Computed values

When Zn impurity on the Ga site at the Pd(001)/GaAs(001) interface (1.56×10¹⁴ cm⁻²) is calculated with r2SCAN (remark: an idealized interface; this method failed its lab check on Si and Ge), the energy at the Ga site in bulk GaAs relative to the main interface site is 0.45 eV, the energy for Ga-site substitution in the seventh GaAs atomic plane with respect to the main interfacial site is 0.33 eV, the energy relative to the main interface site (Ga site, third atomic layer of GaAs) is 0.00 eV and the relative energy when substituting for Ga in the first GaAs atomic layer (main interface site = 0) is 0.16 eV.
When interfacial nitrogen impurity on silicon lattice sites, Sc$_3$Si$_5$(11$\bar{2}$0) on Si(001) (1.12×10¹⁴ cm⁻²) is calculated with r2SCAN (remark: another sort of site lies lower; an idealized interface; this method failed its lab check), the total energy with the impurity replacing Si in the interior of Si minus that with it at the main interface site is 1.82 eV, the energy of the interstitial configuration in the interior of silicon, measured from the primary interface site is 1.67 eV, the ΔE (substituting for Si in Si atomic layer 7, with respect to the main interfacial site) is 1.90 eV, the site energy when replacing a host atom in the third silicon atomic layer, with the main interface site taken as zero is 0.94 eV, the dopant energy on the Si lattice site in the second Si atomic layer from the interface, relative to the primary interface site is 0.89 eV and the total energy with the impurity replacing Si in the first atomic layer of Si minus that with it at the main interface site is 0.68 eV.